According to DFT (PBEsol), neutral interstitial indium (In_{i}) in InGaAl2P4 in I-4 (32-atom cell, μ_i = μ_i(pure element)) has a defect formation enthalpy ΔH_f of 4.44 eV. According to DFT (r2SCAN), a neutral cadmium vacancy (V_{Cd}) (site 1 of 2) in MgCd3Te4 in I-42m (40-atom cell, μ_i = μ_i(pure element)) (remark: doubtful) has a defect formation enthalpy ΔH_f of 3.19 eV. At the DFT (PBEsol) level, a neutral O vacancy (3-fold site) in VNbO4 in C2/c (24-atom cell, from the pure elements) shows a defect formation enthalpy ΔH_f of 4.65 eV. At the DFT (PBEsol) level, a neutral Ag vacancy (site 3 of 3) in Pt2Ag3 in P2/m (30-atom cell, Pt-rich) shows a defect formation enthalpy ΔH_f of 1.18 eV. According to DFT (PBEsol), a neutral hafnium vacancy (V_{Hf}) (12-fold site) in Hf3PTe3 in P2_1/m (28-atom cell, μ_i = μ_i(pure element)) has a defect formation enthalpy ΔH_f of 2.86 eV. At the DFT (r2SCAN) level, a neutral Sn vacancy in Ba2GaSnAs in P-1 (30-atom cell, from the pure elements) shows a defect formation enthalpy ΔH_f of 2.00 eV. According to DFT (PBEsol), neutral carbon in an interstitial position (C_{i}) in Y3PtGa3Sn2 in P31m (27-atom cell, μ_i = μ_i(pure element)) has a defect formation enthalpy ΔH_f of 1.60 eV. According to MS1, a neutral Ag interstitial in BaSi2 in P4332 (48-atom cell, Ba-rich) (remark: doubtful: it includes the strain energy of another functional's geometry) has a defect formation enthalpy ΔH_f of 2.58 eV. At the DFT (r2SCAN) level, a neutral Bi interstitial in Rh3Bi2S2 in I213 (28-atom cell, from the pure elements) shows a defect formation enthalpy ΔH_f of 3.06 eV. According to DFT (PBEsol), neutral interstitial barium (Ba_{i}) in Ba2Sr3Ca4 in C2/m (36-atom cell, μ_i = μ_i(pure element)) has a defect formation enthalpy ΔH_f of 1.40 eV. According to hybrid DFT (HSE06), neutral antisite arsenic on the rhodium sublattice (As_{Rh}) (12-fold site) in SrRh6GeAs3 in P-6m2 (33-atom cell, μ_i = μ_i(pure element)) (remark: doubtful: it includes the strain energy of another functional's geometry) has a defect formation enthalpy ΔH_f of 2.44 eV. According to DFT (r2SCAN), a neutral Ga vacancy (site 1 of 3) in Ga2AlN3 in P-4m2 (48-atom cell, from the pure elements) (remark: doubtful: the cell, or its vacuum, may be too small for this result) has a defect formation enthalpy ΔH_f of 7.12 eV.